First-principles data

HSE06+D3 run on SiPH₆F (space group R3m) finished: atomic volume = 14.3 Å3/atom
MGGAC run on carbon dioxide (space group P4₂/mnm) (remark: doubtful) finished: harmonic mean of the directional hole effective masses = 3.135 mₑ
GLLB-SC run on Mg₃TeSe₂ (space group Immm), (010)-plane biaxial strain: -2% finished: average electron effective mass = 0.31 mₑ
PET-OMat-S (machine-learned potential) run on Ni5CuGe2 (space group R-3m) finished: lowest optical-branch frequency at the BZ center (negative for an imaginary mode) = 70.02 cm-1
LDA run on C₄H₂₀Cl₆Ir₂O₆ (space group P1̄), under 2 GPa finished: calculated direct band gap = 1.994 eV
AM05 run on CoIn₂ (space group Fddd), uniaxial ε_[001] = +1.5%, ε⊥ = 0 finished: density of states within about 0.4 eV of the Fermi energy = 0.967 states/eV per atom
PBEsol run on Fe5Al6 (space group Immm) finished: E_form = -0.29 eV atom⁻¹
r2SCAN+rVV10 run on niobium disulphide (space group R3̄m) finished: density of states within about 0.2 eV of the Fermi energy = 0.613 states/eV per atom, mean Fermi velocity ⟨vF⟩ = 4.390 10⁵ m/s
PBEsol+D3(BJ) run on Cu₂Ga₂S₃Te (space group C2) finished: average electron effective mass = 0.11 mₑ
HSE06 run on In₂B₄PSb₅ (space group P3m1), (0001)-plane biaxial strain: +0.75% finished: density of states within about 0.4 eV of the Fermi energy = 0.266 states/eV per atom
PBEsol run on ReAgF₆ (space group R3̄) finished: E_form = -1.79 eV atom⁻¹
PBEsol run on La3HgO (space group Pm-3m) finished: calculated band-gap energy = 0.00 eV
r2SCAN run on Pd2Co3Pt2Ni (space group I-4m2), -1.5% biaxial strain in the (100) plane finished: atomic volume = 13.1 Å3/atom
MACE-MPA-0 (machine-learned potential) run on Zr₃TaC₂ (space group C2/m) finished: θD from the mean sound velocity = 305.4 K
HSEsol run on InGa₃P₄ (space group P3m1), (101̄0)-plane biaxial strain: -2% finished: calculated direct band gap = 1.440 eV
r2SCAN run on ScCr₂AlO₆ (space group R3) finished: net spin moment = 0.60 μB per atom
r2SCAN run on Mn₄HgO₅ (space group I4/m), ferromagnetic order finished: atomic volume = 11.9 Å3/atom
HISS run on C₆H₁₂N₂S₄ (space group P1̄), under 1 GPa (remark: doubtful) finished: average electron effective mass = 0.58 mₑ
HSE06+D3 run on C₅FeO₅ (space group C2/c), (001)-plane biaxial strain: +1% finished: calculated band-gap energy = 4.90 eV
r2SCAN+D3(BJ) run on C8H6Cl4 (space group P-1) (remark: doubtful) finished: harmonic mean of the directional hole effective masses = 4.651 mₑ
PET-MAD-S 1.6+D3(BJ) (machine-learned potential) run on C₆H₅IN₂ (space group P1̄) (remark: without LO-TO splitting) finished: ω_max(Γ) = 3208 cm-1
MGGAC run on TiCoSi (space group Pnma), (001)-plane biaxial strain: -1.6% finished: density of states within about 0.4 eV of the Fermi energy = 0.700 states/eV per atom
r2SCAN run on Zr2NiSi (space group Amm2) finished: density of states within about 0.4 eV of the Fermi energy = 0.984 states/eV per atom, total energy with respect to the Pmma-ordered phase = -77.38 meV per atom
rVV10 run on C₈H₂F₄O₄ (space group C2/m), under 4.5 GPa finished: calculated direct band gap = 3.881 eV